r2SCAN+rVV10 gives ZrBeTe (Cmmm) a mean Bader charge (Zr) of 1.40 e and a mean Bader charge (Te) of -1.17 e.
r2SCAN+U gives InMnF₃ (Ama2) a mean Bader charge (Mn) of 1.62 e, a mean Bader charge (In) of 0.89 e and a mean Bader charge (F) of -0.83 e.
r2SCAN+U+rVV10 predicts that VMgTlCl₆ (C2/c) has a mean Bader charge (Tl) of 0.81 e, a mean Bader charge (Mg) of 1.74 e, a mean Bader charge (V) of 1.79 e and a mean Bader charge (Cl) of -0.72 e.
DFT-r2SCAN predicts that SmMg2H7 (P41212) has a mean Bader charge (Sm) of 1.89 e, a mean Bader charge (Mg) of 1.69 e and a mean Bader charge (H) of -0.75 e.